DFT results

When Rb2GeF2Cl4 (No. 12) is calculated with AM05, the enthalpy of formation is -2.02 eV per atom.
We ran HSE06 hybrid DFT on NaSeO4 (P-1) (remark: without LO-TO splitting) and found that its highest-frequency Γ mode without LO–TO splitting is 991 cm-1.
When PtAu3 (P4/mmm) is calculated with DFT (PBEsol), the electron-phonon resistivity at 300 K is 3.9 μΩ-cm.
We ran HSE06 hybrid DFT on Ru2CaSb2 (No. 139) and found that its atomic volume is 21.4 A^3/atom.
We ran N12 on CaNa2SiSe4 (No. 121) and found that its atomic volume is 23.6 A^3/atom.
When Pb5Se4Te (No. 166) is calculated with r2SCAN meta-GGA (remark: without LO-TO splitting), the highest-frequency Γ mode without LO–TO splitting is 147 cm-1.
We ran rVV10 on GaScN2 (No. 8) (+1% uniaxial strain along [010]) and found that its theoretical E_gap is 1.76 eV.
We ran DSH on MgZnO2 (P-4m2) (at 3 GPa) and found that its theoretical E_gap is 5.20 eV. In experiments on Mg0.5Zn0.5O (alloy), the band gap is 4.5 eV (film).